Within PET-MAD-S 1.6 (machine-learned potential), Cd10SSe8Te (Cm) is found to have a shear modulus (Hill average) of 15.07 GPa, a Young's modulus (Hill average) of 40.88 GPa, a Poisson's ratio (Hill average) of 0.356, a longitudinal speed of sound in a polycrystal of 3.510 km/s, a transverse speed of sound in a polycrystal of 1.659 km/s and an elastic Debye temperature of 180.8 K.